First-principles data

- Ga8RuZr2 [P4/mmm]: r2SCAN meta-GGA ħω_p 5.27 eV, vF,rms 6.93 ×10⁵ m/s, ρλ 13.3 ×10⁻¹⁶ Ω m², smallest intraband plasma frequency 4.42 eV, largest principal value of ωp 5.65 eV, ρ × λ (best axis) 11.9 ×10⁻¹⁶ Ω m²
- O2PtRb5Se [P4/mmm]: r2SCAN+rVV10 heat of formation -1.2 eV/atom